Calculated properties

Compound, Space group, System, Method, Remark, Substitution energy [eV]
YSi3, I4/mmm, "Ru substituting for Y (17-fold site), 1 in 8", PET-OMat-S (machine-learned potential), -, 2.1
orthorhombic Sr4MgZn3, Pmm2, "Sr-site Zr (next to 7 Zn), 1 in every 16 substituted", r²SCAN, -, 1.3
hexagonal ZrAuCu, P-6m2, "Cu-site Cd, 1 in every 12 substituted", LDA, doubtful: it includes the strain energy of another functional's geometry, -0.2
Sr2HfPtO6, C2/m, "Bi substituting for Hf, 1 in 4", rev-vdW-DF2, doubtful: it includes the strain energy of another functional's geometry, 8.8
M'-YTaO4, P2/c, "Y-site Ir, 1 in every 4 substituted", GGA-PBEsol, -, 9.6
monoclinic RbH3O2, Cc, "O-site P (3-fold site), 1 in every 12 substituted", GGA-PBEsol, -, 5.2
rhombohedral InAl7As8, R3m, "Al-site Zn (site 2 of 7), 1 in every 21 substituted", LDA, doubtful: it includes the strain energy of another functional's geometry, 1.3
β1-Ni3Si, -, "Si-site Nb, 1 in every 8 substituted", r²SCAN, doubtful: it includes the strain energy of another functional's geometry, 1.0
2H-NbS2, P63/mmc, "In substituting for Nb, 1 in 8", rVV10, -, 3.8
FeB-type ZrGe, -, "Ge-site Sb, 1 in every 16 substituted", TM, doubtful: it includes the strain energy of another functional's geometry, 1.1
AuIn2, P31m, "Pd substituting for Au (site 1 of 2), 1 in 9", optB88-vdW, doubtful: it includes the strain energy of another functional's geometry, -0.6
tetragonal Sr2Pd4Ge3Si, P-4m2, "Pd-site Au (site 3 of 3), 1 in every 16 substituted", vdW-DF2, doubtful: it includes the strain energy of another functional's geometry, 0.5
wurtzite BeO, P63mc, "Be-site Zn, 1 in every 36 substituted", AM05, doubtful: it includes the strain energy of another functional's geometry, 3.7
Ni5AsTe2, -, "P substituting for As in a sheet, 1 in 4", MS-PBEl, doubtful: it includes the strain energy of another functional's geometry, -0.5
cubic AgBC4N4, P-43m, "Ag-site Y, 1 in every 4 substituted", HSE06, doubtful: it includes the strain energy of another functional's geometry, -1.4
rhombohedral KIO3, R3c, "K-site Cd, 1 in every 6 substituted", BEEF-vdW, doubtful: it includes the strain energy of another functional's geometry, 3.7
LiHAlPO5, P-1, "Pb substituting for Al (site 1 of 2), 1 in 4", GGA-PBEsol, -, 7.3
Y3InN2, P63/mmc, "Bi substituting for Y (3-fold site), 1 in 18", vdW-DF3-opt2, -, 2.5
Ti2NbMn3, P4/mmm, "Ta substituting for Ti, 1 in 8", r²SCAN, doubtful, 0.1
Ca2Rh3Pt, R-3m, "Ba substituting for Ca, 1 in 8", r²SCAN, -, 1.2
A15 V3Au, -, "Au-site Li, 1 in every 8 substituted", r²SCAN+D3(BJ), -, 1.8
orthorhombic Au7CuIn2Sb2, Fmmm, "Au-site Ag (6-fold site), 1 in every 14 substituted", optPBE-vdW, -, 0.5
trigonal Cu2Al3, P-3m1, "Al-site Mg (11-fold site), 1 in every 18 substituted", HSE06, -, -0.1
CaLaPt4, F-43m, "Pd substituting for Pt, 1 in 16", MACE-MPA-0 (machine-learned potential), -, 0.4